Relaxed structures from a DFT study of an adlayer of OH on Al-terminated D023-ZrAl3(110)

They can include metastable forms and reference structures, such as a clean host or a free molecule. Learned potentials proposed many of the starting structures, and made any amorphous part.

A slab (Al66H21O21Zr18), relaxed in rev-vdW-DF2 with the first 48 atoms held:
126
Lattice="12.1265 0 0 -0.2084 12.1247 0 0 0 25" pbc="T T F"
Al 6.063 0 6
Al 0.993 1.01 6
Al 8.05 2.021 6
Al 2.979 3.031 6
Al 10.036 4.042 6
Al 4.966 5.052 6
Al -0.104 6.062 6
Al 6.952 7.073 6
Al 1.882 8.083 6
Al 8.938 9.094 6
Al 3.869 10.104 6
Al 10.925 11.114 6
Al 3.529 0.505 7.417
Zr 10.662 1.439 7.417
Zr 5.437 2.602 7.417
Al 0.444 3.537 7.417
Al 7.502 4.546 7.417
Zr 2.508 5.481 7.417
Zr 9.41 6.644 7.417
Al 4.416 7.579 7.417
Al 11.474 8.588 7.417
Zr 6.481 9.523 7.417
Zr 1.256 10.685 7.417
Al 8.389 11.62 7.417
Al 6.063 0 8.834
Al 0.993 1.01 8.834
Al 8.05 2.021 8.834
Al 2.979 3.031 8.834
Al 10.036 4.042 8.834
Al 4.966 5.052 8.834
Al -0.104 6.062 8.834
Al 6.952 7.073 8.834
Al 1.882 8.083 8.834
Al 8.938 9.094 8.834
Al 3.869 10.104 8.834
Al 10.925 11.114 8.834
Zr 3.451 0.581 10.25
Al 10.584 1.516 10.25
Al 5.515 2.525 10.25
Zr 0.522 3.46 10.25
Zr 7.423 4.623 10.25
Al 2.43 5.558 10.25
Al 9.488 6.567 10.25
Zr 4.495 7.502 10.25
Zr 11.396 8.665 10.25
Al 6.403 9.599 10.25
Al 1.334 10.608 10.25
Zr 8.467 11.543 10.25
Al 10.063 4.057 11.632
Al 1.888 8.075 11.617
Al 3.86 10.051 11.634
Al 10.907 11.157 11.642
Al 8.035 2.016 11.65
Al 6.935 7.073 11.72
Al 8.915 9.155 11.708
Al 5.794 12.085 11.684
Al 0.995 1.044 11.756
Al 2.993 3.036 11.769
Al 4.947 5.054 11.793
Al 12.008 6.035 11.759
Zr 5.506 2.515 13.024
Zr 9.412 6.733 12.969
Zr 1.152 10.717 13.037
Zr 10.609 1.468 13.059
Al 7.393 4.502 13.065
Zr 2.47 5.504 13.113
Al 11.355 8.709 13.104
Zr 6.492 9.481 13.12
Al 8.137 11.854 13.093
Al 3.461 0.582 13.161
Al 0.499 3.47 13.153
Al 4.532 7.465 13.337
Al 1.855 8.243 14.28
Al 3.742 10.213 14.318
Al 10.273 4.085 14.38
Al 10.639 11.125 14.446
O 8.612 5.043 14.458
Al 11.443 6.649 15.026
O 9.42 2.561 15.125
Al 0.299 1.145 15.227
Al 7.491 2.555 15.166
O 1.135 6.807 15.168
O 7.494 9.29 15.19
Al 5.475 0.66 15.265
O 0.343 11.402 15.337
Al 2.15 3.608 15.412
H 8.209 4.967 15.368
Al 9.247 8.397 15.364
O 5.115 10.913 15.377
Al 4.062 5.533 15.537
O 2.833 9.167 15.623
O 1.968 1.78 15.655
Al 6.369 7.717 15.683
H 7.399 10.09 15.745
H 7.888 0.298 15.812
O 11.027 5.016 15.754
H 9.991 2.15 15.851
O 9.928 10.113 15.885
H 0.899 10.847 15.927
H 1.805 6.584 15.989
O 7.205 0.933 16.124
H 2.767 1.343 16.073
O 5.734 6.007 16.113
H 11.916 4.586 16.22
H 3.412 8.663 16.248
H 5.242 10.309 16.173
O 3.794 3.848 16.273
H 6.322 5.217 16.321
O 10.8 7.717 16.436
H 4.309 3.03 16.492
O 7.334 3.876 16.466
O 8.059 7.386 16.47
H 10.647 9.886 16.508
O 4.409 1.196 16.637
O 11.455 1.653 16.698
O 0.958 4.071 16.737
O 2.984 6.419 16.765
H 8.314 6.518 16.821
O 5.425 8.731 16.842
H 0.596 3.265 17.163
H 10.68 7.267 17.291
H 11.299 1.017 17.415
H 7.657 3.664 17.359
H 4.593 0.873 17.535
H 2.757 5.859 17.529
H 5.164 8.325 17.682

A slab (Al66H21O21Zr18), relaxed in rev-vdW-DF2 with the first 48 atoms held:
126
Lattice="12.1265 0 0 -0.2084 12.1247 0 0 0 25" pbc="T T F"
Al 6.063 0 6
Al 0.993 1.01 6
Al 8.05 2.021 6
Al 2.979 3.031 6
Al 10.036 4.042 6
Al 4.966 5.052 6
Al -0.104 6.062 6
Al 6.952 7.073 6
Al 1.882 8.083 6
Al 8.938 9.094 6
Al 3.869 10.104 6
Al 10.925 11.114 6
Al 3.529 0.505 7.417
Zr 10.662 1.439 7.417
Zr 5.437 2.602 7.417
Al 0.444 3.537 7.417
Al 7.502 4.546 7.417
Zr 2.508 5.481 7.417
Zr 9.41 6.644 7.417
Al 4.416 7.579 7.417
Al 11.474 8.588 7.417
Zr 6.481 9.523 7.417
Zr 1.256 10.685 7.417
Al 8.389 11.62 7.417
Al 6.063 0 8.834
Al 0.993 1.01 8.834
Al 8.05 2.021 8.834
Al 2.979 3.031 8.834
Al 10.036 4.042 8.834
Al 4.966 5.052 8.834
Al -0.104 6.062 8.834
Al 6.952 7.073 8.834
Al 1.882 8.083 8.834
Al 8.938 9.094 8.834
Al 3.869 10.104 8.834
Al 10.925 11.114 8.834
Zr 3.451 0.581 10.25
Al 10.584 1.516 10.25
Al 5.515 2.525 10.25
Zr 0.522 3.46 10.25
Zr 7.423 4.623 10.25
Al 2.43 5.558 10.25
Al 9.488 6.567 10.25
Zr 4.495 7.502 10.25
Zr 11.396 8.665 10.25
Al 6.403 9.599 10.25
Al 1.334 10.608 10.25
Zr 8.467 11.543 10.25
Al 9.997 4.013 11.591
Al -0.075 6.104 11.584
Al 5.839 12.122 11.594
Al 0.987 1.023 11.741
Al 8.067 2.073 11.71
Al 4.938 5.07 11.692
Al 6.923 7.084 11.718
Al 1.819 8.068 11.677
Al 8.934 9.126 11.704
Al 3.895 10.208 11.668
Al 2.944 3.023 11.765
Al 10.923 11.125 11.751
Al 0.19 3.741 12.961
Zr 9.378 6.709 13.014
Al 4.065 7.954 12.977
Al 8.178 11.824 12.953
Al 3.52 0.584 13.146
Zr 5.44 2.676 13.091
Al 7.453 4.643 13.129
Al 11.447 8.648 13.133
Zr 1.275 10.705 13.145
Zr 10.67 1.395 13.298
Zr 2.526 5.456 13.258
Zr 6.52 9.478 13.278
Al 6.159 0.237 14.319
Al 9.955 4.263 14.33
Al 11.807 6.043 14.305
O 4.14 6.067 14.834
O 8.217 9.986 14.899
O 0.231 2.012 14.964
O 5.293 10.697 15.01
Al 1.419 0.615 15.148
O 9.341 2.631 15.073
Al 5.34 4.715 15.101
O 1.308 6.657 15.051
Al 1.486 8.572 15.116
Al 9.434 8.629 15.141
Al 3.399 10.473 15.056
O 10.394 0.148 15.239
Al 7.426 2.438 15.158
Al 3.572 2.807 15.224
H 1.371 3.704 15.196
O 2.26 4.11 15.207
Al 7.537 6.834 15.188
O 6.281 8.179 15.185
Al 11.438 10.933 15.207
H 5.353 7.924 15.328
H 9.25 12.025 15.361
H 3.83 6.712 15.504
H 7.933 10.536 15.655
H 12.011 2.461 15.761
O 11.141 4.868 15.777
H 1.57 6.12 15.833
O 3.314 8.642 15.832
H 5.693 10.322 15.823
O 7.31 0.587 15.856
H 9.745 2.285 15.897
O 2.674 1.524 16.187
O 6.571 5.619 16.159
O 10.575 9.628 16.187
H 3.25 0.758 16.517
H 7.095 4.843 16.55
H 10.666 5.37 16.473
O 8.653 7.589 16.522
O 4.533 3.755 16.567
H 11.352 9.073 16.556
O 0.366 11.777 16.588
O 3.396 11.253 16.728
H 6.966 0.62 16.772
O 7.399 3.216 16.802
O 0.722 8.57 16.793
H 3.338 8.693 16.811
H 6.532 3.117 17.238
H 3.989 4.236 17.22
H 2.55 11.147 17.197
H 0.083 0.147 17.273
H 8.274 7.998 17.326
H 0.962 9.328 17.35

A slab (Al66H24O24Zr18), relaxed in rev-vdW-DF2 with the first 48 atoms held:
132
Lattice="12.1265 0 0 -0.2084 12.1247 0 0 0 25" pbc="T T F"
Al 6.063 0 6
Al 0.993 1.01 6
Al 8.05 2.021 6
Al 2.979 3.031 6
Al 10.036 4.042 6
Al 4.966 5.052 6
Al -0.104 6.062 6
Al 6.952 7.073 6
Al 1.882 8.083 6
Al 8.938 9.094 6
Al 3.869 10.104 6
Al 10.925 11.114 6
Al 3.529 0.505 7.417
Zr 10.662 1.439 7.417
Zr 5.437 2.602 7.417
Al 0.444 3.537 7.417
Al 7.502 4.546 7.417
Zr 2.508 5.481 7.417
Zr 9.41 6.644 7.417
Al 4.416 7.579 7.417
Al 11.474 8.588 7.417
Zr 6.481 9.523 7.417
Zr 1.256 10.685 7.417
Al 8.389 11.62 7.417
Al 6.063 0 8.834
Al 0.993 1.01 8.834
Al 8.05 2.021 8.834
Al 2.979 3.031 8.834
Al 10.036 4.042 8.834
Al 4.966 5.052 8.834
Al -0.104 6.062 8.834
Al 6.952 7.073 8.834
Al 1.882 8.083 8.834
Al 8.938 9.094 8.834
Al 3.869 10.104 8.834
Al 10.925 11.114 8.834
Zr 3.451 0.581 10.25
Al 10.584 1.516 10.25
Al 5.515 2.525 10.25
Zr 0.522 3.46 10.25
Zr 7.423 4.623 10.25
Al 2.43 5.558 10.25
Al 9.488 6.567 10.25
Zr 4.495 7.502 10.25
Zr 11.396 8.665 10.25
Al 6.403 9.599 10.25
Al 1.334 10.608 10.25
Zr 8.467 11.543 10.25
Al 6.073 0.008 11.719
Al 0.965 1.03 11.656
Al 8.067 2.069 11.718
Al 2.951 3.036 11.745
Al 10.046 4.05 11.719
Al 4.938 5.071 11.656
Al -0.087 6.11 11.718
Al 6.923 7.078 11.745
Al 1.892 8.091 11.719
Al 8.91 9.113 11.656
Al 3.886 10.152 11.718
Al 10.896 11.12 11.745
Al 0.325 3.668 12.987
Al 4.297 7.71 12.987
Al 8.27 11.751 12.987
Al 3.517 0.609 13.113
Zr 10.647 1.437 13.148
Zr 5.429 2.708 13.072
Al 7.49 4.651 13.113
Zr 2.493 5.479 13.148
Zr 9.402 6.75 13.072
Al 11.462 8.692 13.113
Zr 6.466 9.52 13.148
Zr 1.248 10.791 13.072
O 0.27 2.389 14.554
O 4.243 6.43 14.554
O 8.216 10.472 14.554
Al 5.589 0.627 15.033
Al 1.446 0.944 14.974
Al 7.465 2.434 15.024
O 9.344 2.776 15.01
Al 9.562 4.669 15.033
Al 5.418 4.985 14.974
Al 11.437 6.476 15.024
O 1.19 6.818 15.01
Al 1.408 8.711 15.033
Al 9.391 9.027 14.974
Al 3.283 10.518 15.024
O 5.163 10.859 15.01
O 10.458 0.425 15.166
Al 3.586 3.143 15.185
O 2.304 4.467 15.166
Al 7.558 7.184 15.185
O 6.276 8.508 15.166
Al 11.531 11.226 15.185
H 12.035 2.968 15.279
H 3.881 7.01 15.279
H 7.854 11.051 15.279
H 9.572 0.188 15.496
H 1.418 4.23 15.496
H 5.391 8.271 15.496
O 7.487 0.55 15.701
H 9.819 2.268 15.708
O 11.46 4.591 15.701
H 1.665 6.31 15.708
O 3.306 8.633 15.701
H 5.638 10.351 15.708
O 2.573 1.915 16.077
O 6.546 5.956 16.077
O 10.518 9.998 16.077
O 0.609 0.076 16.43
O 4.581 4.118 16.43
O 8.554 8.159 16.431
H 3.276 1.364 16.538
H 7.248 5.405 16.538
H 11.22 9.447 16.538
H 7.458 0.657 16.676
O 4.932 0.834 16.74
O 7.044 2.932 16.734
H 11.43 4.698 16.676
O 8.905 4.876 16.74
O 11.017 6.974 16.734
H 3.276 8.74 16.676
O 0.751 8.918 16.74
O 2.863 11.015 16.734
H 5.387 3.648 16.792
H 9.359 7.689 16.792
H 1.205 11.731 16.792
H 7.716 3.501 17.168
H 11.688 7.542 17.168
H 3.535 11.584 17.168
H 5.429 1.501 17.251
H 9.401 5.542 17.251
H 1.248 9.584 17.251

A slab (Al66H24O24Zr18), relaxed in rev-vdW-DF2 with the first 48 atoms held:
132
Lattice="12.1265 0 0 -0.2084 12.1247 0 0 0 25" pbc="T T F"
Al 6.063 0 6
Al 0.993 1.01 6
Al 8.05 2.021 6
Al 2.979 3.031 6
Al 10.036 4.042 6
Al 4.966 5.052 6
Al -0.104 6.062 6
Al 6.952 7.073 6
Al 1.882 8.083 6
Al 8.938 9.094 6
Al 3.869 10.104 6
Al 10.925 11.114 6
Al 3.529 0.505 7.417
Zr 10.662 1.439 7.417
Zr 5.437 2.602 7.417
Al 0.444 3.537 7.417
Al 7.502 4.546 7.417
Zr 2.508 5.481 7.417
Zr 9.41 6.644 7.417
Al 4.416 7.579 7.417
Al 11.474 8.588 7.417
Zr 6.481 9.523 7.417
Zr 1.256 10.685 7.417
Al 8.389 11.62 7.417
Al 6.063 0 8.834
Al 0.993 1.01 8.834
Al 8.05 2.021 8.834
Al 2.979 3.031 8.834
Al 10.036 4.042 8.834
Al 4.966 5.052 8.834
Al -0.104 6.062 8.834
Al 6.952 7.073 8.834
Al 1.882 8.083 8.834
Al 8.938 9.094 8.834
Al 3.869 10.104 8.834
Al 10.925 11.114 8.834
Zr 3.451 0.581 10.25
Al 10.584 1.516 10.25
Al 5.515 2.525 10.25
Zr 0.522 3.46 10.25
Zr 7.423 4.623 10.25
Al 2.43 5.558 10.25
Al 9.488 6.567 10.25
Zr 4.495 7.502 10.25
Zr 11.396 8.665 10.25
Al 6.403 9.599 10.25
Al 1.334 10.608 10.25
Zr 8.467 11.543 10.25
Al 6.071 0.007 11.723
Al 0.97 1.027 11.677
Al 8.056 2.063 11.716
Al 2.952 3.047 11.733
Al 10.014 4.059 11.652
Al 4.945 5.07 11.661
Al -0.071 6.141 11.715
Al 1.915 8.099 11.709
Al 8.912 9.096 11.652
Al 3.891 10.154 11.69
Al 6.922 7.067 11.755
Al 10.894 11.118 11.791
Al 0.316 3.761 12.939
Al 4.304 7.715 13.006
Al 8.318 11.751 12.974
Al 3.483 0.632 13.122
Zr 10.648 1.495 13.123
Zr 5.423 2.691 13.075
Al 7.482 4.645 13.12
Zr 2.511 5.495 13.141
Zr 9.409 6.734 13.093
Al 11.498 8.658 13.114
Zr 1.268 10.763 13.082
Zr 6.469 9.509 13.162
O -0.004 2.658 14.361
O 8.222 10.47 14.524
O 4.216 6.374 14.585
Al 3.586 10.201 14.625
Al 9.393 9.034 14.941
O 5.37 10.826 14.929
Al 5.672 0.602 14.99
Al 7.462 2.473 15.037
O 9.304 2.881 15.036
Al 5.363 4.93 14.996
H 11.783 3.173 15.13
O 2.229 4.346 15.113
Al 9.517 4.752 15.137
Al 11.428 6.54 15.092
O 1.19 6.844 15.078
Al 1.429 8.749 15.093
Al 11.512 11.379 15.111
Al 3.492 3.02 15.16
Al 7.577 7.154 15.224
O 6.307 8.483 15.212
H 7.899 11.075 15.247
O 10.482 0.603 15.257
H 3.872 6.964 15.311
H 1.334 4.111 15.418
Al 2.08 0.099 15.513
H 9.576 0.303 15.47
H 5.43 8.197 15.524
H 9.838 2.279 15.613
H 5.809 10.293 15.638
O 7.604 0.576 15.667
O 3.36 8.579 15.736
O 11.39 4.709 15.813
H 1.65 6.33 15.779
O 10.517 10.081 15.969
O 6.492 5.937 16.083
O 2.707 1.716 16.223
O 3.088 11.105 16.336
O 4.498 4.036 16.41
O 8.578 8.187 16.429
H 11.213 9.548 16.449
H 7.566 0.641 16.645
H 7.161 5.394 16.593
O 0.389 12.006 16.606
H 3.534 1.422 16.722
H 3.309 8.822 16.684
O 5.123 0.771 16.758
O 7.009 2.92 16.759
H 5.289 3.57 16.797
H 11.388 4.813 16.787
O 8.834 4.927 16.837
O 11.014 7.099 16.784
H 9.404 7.748 16.796
O 0.79 8.989 16.786
H 3.804 11.566 16.844
H 0.252 0.574 17.196
H 5.674 1.428 17.23
H 7.667 3.485 17.216
H 11.68 7.695 17.193
H 1.069 9.824 17.2
H 9.294 5.598 17.373

A slab (Al66H24O24Zr18), relaxed in rev-vdW-DF2 with the first 48 atoms held:
132
Lattice="12.1265 0 0 -0.2084 12.1247 0 0 0 25" pbc="T T F"
Al 6.063 0 6
Al 0.993 1.01 6
Al 8.05 2.021 6
Al 2.979 3.031 6
Al 10.036 4.042 6
Al 4.966 5.052 6
Al -0.104 6.062 6
Al 6.952 7.073 6
Al 1.882 8.083 6
Al 8.938 9.094 6
Al 3.869 10.104 6
Al 10.925 11.114 6
Al 3.529 0.505 7.417
Zr 10.662 1.439 7.417
Zr 5.437 2.602 7.417
Al 0.444 3.537 7.417
Al 7.502 4.546 7.417
Zr 2.508 5.481 7.417
Zr 9.41 6.644 7.417
Al 4.416 7.579 7.417
Al 11.474 8.588 7.417
Zr 6.481 9.523 7.417
Zr 1.256 10.685 7.417
Al 8.389 11.62 7.417
Al 6.063 0 8.834
Al 0.993 1.01 8.834
Al 8.05 2.021 8.834
Al 2.979 3.031 8.834
Al 10.036 4.042 8.834
Al 4.966 5.052 8.834
Al -0.104 6.062 8.834
Al 6.952 7.073 8.834
Al 1.882 8.083 8.834
Al 8.938 9.094 8.834
Al 3.869 10.104 8.834
Al 10.925 11.114 8.834
Zr 3.451 0.581 10.25
Al 10.584 1.516 10.25
Al 5.515 2.525 10.25
Zr 0.522 3.46 10.25
Zr 7.423 4.623 10.25
Al 2.43 5.558 10.25
Al 9.488 6.567 10.25
Zr 4.495 7.502 10.25
Zr 11.396 8.665 10.25
Al 6.403 9.599 10.25
Al 1.334 10.608 10.25
Zr 8.467 11.543 10.25
Al 6.073 0.009 11.718
Al 0.966 1.031 11.656
Al 8.067 2.07 11.718
Al 2.951 3.037 11.746
Al 10.046 4.05 11.718
Al 4.938 5.072 11.656
Al -0.087 6.112 11.718
Al 6.924 7.079 11.746
Al 1.892 8.092 11.718
Al 8.911 9.114 11.656
Al 3.886 10.153 11.717
Al 10.897 11.12 11.746
Al 0.325 3.67 12.986
Al 4.297 7.713 12.987
Al 8.269 11.753 12.986
Al 3.517 0.611 13.114
Zr 10.647 1.439 13.148
Zr 5.43 2.71 13.073
Al 7.49 4.652 13.113
Zr 2.494 5.481 13.148
Zr 9.403 6.752 13.073
Al 11.463 8.694 13.113
Zr 6.466 9.522 13.148
Zr 1.249 10.793 13.073
O 0.271 2.392 14.554
O 4.244 6.434 14.553
O 8.216 10.476 14.554
Al 5.59 0.63 15.035
Al 1.446 0.948 14.974
Al 7.465 2.438 15.026
O 9.344 2.779 15.008
Al 9.563 4.672 15.034
Al 5.419 4.989 14.973
Al 11.438 6.479 15.024
O 1.191 6.821 15.008
Al 1.409 8.713 15.035
Al 9.391 9.032 14.973
Al 3.284 10.52 15.024
O 5.164 10.862 15.009
O 10.458 0.427 15.165
Al 3.588 3.147 15.186
O 2.306 4.47 15.167
Al 7.56 7.188 15.185
O 6.279 8.512 15.167
Al 11.532 11.229 15.185
H 12.035 2.974 15.277
H 3.882 7.015 15.278
H 7.855 11.058 15.278
H 9.576 0.189 15.503
H 1.421 4.232 15.496
H 5.395 8.273 15.5
O 7.489 0.551 15.703
H 9.82 2.272 15.706
O 11.46 4.591 15.701
H 1.667 6.312 15.706
O 3.306 8.633 15.703
H 5.64 10.353 15.705
O 2.573 1.92 16.078
O 6.546 5.961 16.077
O 10.518 10.002 16.077
O 0.61 0.08 16.431
O 4.582 4.123 16.432
O 8.556 8.162 16.431
H 3.272 1.368 16.541
H 7.247 5.41 16.539
H 11.218 9.452 16.541
H 7.458 0.657 16.678
O 4.934 0.838 16.742
O 7.046 2.935 16.735
H 11.433 4.699 16.676
O 8.906 4.879 16.742
O 11.021 6.975 16.734
H 3.278 8.739 16.678
O 0.751 8.923 16.742
O 2.865 11.018 16.734
H 5.386 3.654 16.794
H 9.362 7.692 16.791
H 1.207 11.735 16.793
H 7.718 3.505 17.169
H 11.692 7.547 17.166
H 3.538 11.586 17.167
H 5.431 1.506 17.252
H 9.402 5.545 17.253
H 1.249 9.587 17.253

A slab (Al66H27O27Zr18), relaxed in rev-vdW-DF2 with the first 48 atoms held:
138
Lattice="12.1265 0 0 -0.2084 12.1247 0 0 0 25" pbc="T T F"
Al 6.063 0 6
Al 0.993 1.01 6
Al 8.05 2.021 6
Al 2.979 3.031 6
Al 10.036 4.042 6
Al 4.966 5.052 6
Al -0.104 6.062 6
Al 6.952 7.073 6
Al 1.882 8.083 6
Al 8.938 9.094 6
Al 3.869 10.104 6
Al 10.925 11.114 6
Al 3.529 0.505 7.417
Zr 10.662 1.439 7.417
Zr 5.437 2.602 7.417
Al 0.444 3.537 7.417
Al 7.502 4.546 7.417
Zr 2.508 5.481 7.417
Zr 9.41 6.644 7.417
Al 4.416 7.579 7.417
Al 11.474 8.588 7.417
Zr 6.481 9.523 7.417
Zr 1.256 10.685 7.417
Al 8.389 11.62 7.417
Al 6.063 0 8.834
Al 0.993 1.01 8.834
Al 8.05 2.021 8.834
Al 2.979 3.031 8.834
Al 10.036 4.042 8.834
Al 4.966 5.052 8.834
Al -0.104 6.062 8.834
Al 6.952 7.073 8.834
Al 1.882 8.083 8.834
Al 8.938 9.094 8.834
Al 3.869 10.104 8.834
Al 10.925 11.114 8.834
Zr 3.451 0.581 10.25
Al 10.584 1.516 10.25
Al 5.515 2.525 10.25
Zr 0.522 3.46 10.25
Zr 7.423 4.623 10.25
Al 2.43 5.558 10.25
Al 9.488 6.567 10.25
Zr 4.495 7.502 10.25
Zr 11.396 8.665 10.25
Al 6.403 9.599 10.25
Al 1.334 10.608 10.25
Zr 8.467 11.543 10.25
Al 8.129 2.143 11.468
Al 5.732 12.056 11.531
Al -0.096 6.081 11.562
Al 1.903 8.068 11.589
Al 3.856 10.05 11.621
Al 10.098 4.071 11.691
Al 6.942 7.088 11.744
Al 8.939 9.11 11.742
Al 10.944 11.185 11.677
Al 1.029 1.043 11.845
Al 3.027 3.032 11.762
Al 5.033 5.05 11.818
Zr 2.543 5.512 13.002
Zr 6.492 9.575 13.036
Zr 10.6 1.498 13.06
Zr 5.539 2.456 13.106
Al 0.475 3.551 13.082
Al 4.374 7.71 13.134
Al 11.396 8.527 13.061
Zr 1.268 10.63 13.098
Al 3.593 0.408 13.234
Al 7.766 4.227 13.152
Zr 9.371 6.644 13.17
Al 7.821 0.382 13.266
Al -0.019 6.094 14.2
Al 10.341 10.679 14.191
O 0.84 8.793 14.457
O 3.103 10.849 14.611
O 7.025 11.292 14.572
O 8.906 1.239 14.652
Al 4.786 5.035 14.862
O 10.617 5.35 15.001
Al 2.145 7.47 14.999
O -0.104 11.232 14.986
Al 1.097 0.846 15.081
O 8.433 6.892 15.067
H 0.248 8.962 15.226
H 7.797 10.996 15.173
H 9.139 0.534 15.322
Al 11.077 3.506 15.317
Al 4.343 9.483 15.297
Al 5.876 0.412 15.414
Al 3.851 2.439 15.376
H 2.706 11.275 15.425
O 11.54 1.585 15.501
Al 7.774 2.631 15.528
O 3.15 5.889 15.456
Al 6.806 7.706 15.474
O 2.047 2.356 15.696
O 6.048 5.999 15.746
H 8.633 6.168 15.689
O 9.339 10.995 15.673
H 10.429 5.805 15.887
O 0.644 6.736 15.884
H 0.13 10.918 15.889
H 1.49 3.117 16.033
H 10.987 1.002 16.062
O 9.472 3.221 16.229
H 2.836 5.324 16.194
H 6.589 5.303 16.236
O 2.85 8.681 16.217
O 5.065 10.934 16.244
O 4.344 3.921 16.377
H 9.619 10.384 16.412
H 0.688 5.936 16.457
O 5.344 8.41 16.52
O 1.58 12.001 16.548
O 7.215 1.095 16.569
O 4.533 1.221 16.592
H 2.201 9.322 16.561
O 0.127 4.026 16.656
H 5.213 3.738 16.827
O 6.992 3.79 16.816
H 9.298 4.024 16.761
H 3.962 0.509 16.931
H 5.724 10.55 16.852
H 4.805 7.735 16.972
O 7.763 8.072 17.168
H 2.003 0.456 17.298
O 10.47 9.135 17.306
H 6.747 1.405 17.366
O 9.873 6.177 17.415
H 0.071 3.51 17.478
H 7.374 3.793 17.711
H 7.103 8.435 17.784
H 10.637 5.824 17.902
Al 9.401 7.844 17.898
H 10.963 9.534 18.041
O 9.337 8.05 19.622
H 8.999 7.375 20.222

A slab (Al66H27O27Zr18), relaxed in rev-vdW-DF2 with the first 48 atoms held:
138
Lattice="12.1265 0 0 -0.2084 12.1247 0 0 0 25" pbc="T T F"
Al 6.063 0 6
Al 0.993 1.01 6
Al 8.05 2.021 6
Al 2.979 3.031 6
Al 10.036 4.042 6
Al 4.966 5.052 6
Al -0.104 6.062 6
Al 6.952 7.073 6
Al 1.882 8.083 6
Al 8.938 9.094 6
Al 3.869 10.104 6
Al 10.925 11.114 6
Al 3.529 0.505 7.417
Zr 10.662 1.439 7.417
Zr 5.437 2.602 7.417
Al 0.444 3.537 7.417
Al 7.502 4.546 7.417
Zr 2.508 5.481 7.417
Zr 9.41 6.644 7.417
Al 4.416 7.579 7.417
Al 11.474 8.588 7.417
Zr 6.481 9.523 7.417
Zr 1.256 10.685 7.417
Al 8.389 11.62 7.417
Al 6.063 0 8.834
Al 0.993 1.01 8.834
Al 8.05 2.021 8.834
Al 2.979 3.031 8.834
Al 10.036 4.042 8.834
Al 4.966 5.052 8.834
Al -0.104 6.062 8.834
Al 6.952 7.073 8.834
Al 1.882 8.083 8.834
Al 8.938 9.094 8.834
Al 3.869 10.104 8.834
Al 10.925 11.114 8.834
Zr 3.451 0.581 10.25
Al 10.584 1.516 10.25
Al 5.515 2.525 10.25
Zr 0.522 3.46 10.25
Zr 7.423 4.623 10.25
Al 2.43 5.558 10.25
Al 9.488 6.567 10.25
Zr 4.495 7.502 10.25
Zr 11.396 8.665 10.25
Al 6.403 9.599 10.25
Al 1.334 10.608 10.25
Zr 8.467 11.543 10.25
Al 10.093 4.033 11.576
Al 4.889 5.038 11.634
Al 8.925 9.085 11.627
Al 6.121 0.005 11.702
Al 0.98 1.012 11.664
Al 8.074 2.076 11.676
Al 11.977 6.065 11.686
Al 6.92 7.014 11.707
Al 1.918 8.114 11.654
Al 10.931 11.104 11.72
Al 2.973 3.003 11.769
Al 3.896 10.086 11.772
Zr 1.29 10.675 12.933
Zr 5.505 2.593 12.982
Zr 9.371 6.675 12.969
Al 3.582 0.475 13.092
Zr 10.716 1.413 13.05
Al 7.487 4.535 13.1
Zr 2.461 5.462 13.101
Al 11.37 8.641 13.13
Zr 6.605 9.375 13.124
Al 0.444 3.506 13.188
Al 4.416 7.56 13.233
Al 8.55 11.458 13.175
O 8.852 5.024 14.246
Al 8.191 1.755 14.347
O 6.204 4.245 14.337
Al 1.957 8.055 14.414
O 2.307 0.061 14.495
O 0.433 9.242 14.567
O 4.601 1.197 14.68
O 1.097 6.549 14.725
O 10.129 8.079 14.721
Al 0.795 1.099 14.839
Al 10.063 3.735 14.769
Al 4.702 5.084 14.814
Al 8.748 9.317 15.019
O 5.665 10.79 15.016
H 6.569 10.372 15.224
Al 6.199 0.464 15.284
H 2.613 11.765 15.317
H 4.103 1.701 15.364
H 0.09 9.56 15.43
Al 2.347 3.868 15.479
H 8.299 5.606 15.477
H 10.646 7.782 15.546
Al 4.244 9.615 15.5
Al 10.503 0.138 15.629
Al 6.603 7.66 15.719
O 8.694 2.917 15.813
O 11.049 4.629 15.918
Al 0.152 5.841 15.999
O 2.75 8.561 15.972
O 9.83 10.5 16.003
O 1.635 2.256 16.054
O 4.082 3.758 16.05
O 5.458 6.164 16.199
O -0.033 12.055 16.221
O 7.93 6.201 16.253
O 3.426 11.051 16.326
H 9.095 2.279 16.477
H 4.781 3.5 16.735
H 6.032 5.552 16.712
H 8.703 6.587 16.704
H 2.889 7.865 16.692
O 8.064 8.626 16.688
O 5.391 8.789 16.736
H 0.952 2.405 16.788
H 7.03 3.405 16.848
O 11.598 7.283 16.814
O 1.493 4.91 16.904
H 10.076 10.175 16.89
H 2.717 10.69 16.888
O 6.146 0.608 17.06
H 11.395 3.524 17.11
H 0.422 0.07 17.155
O 9.874 0.923 17.164
H 4.124 6.408 17.321
H 7.673 9.319 17.252
H 5.413 0.092 17.444
H 6.232 2.28 17.532
O 6.276 3.277 17.472
H 4.932 8.365 17.486
H 9.104 0.533 17.61
H 1.139 4.336 17.617
H 11.085 7.141 17.624
H 2.665 6.1 17.741
O 11.811 2.872 17.765
O 3.365 6.786 17.839
H 11.13 2.162 17.858
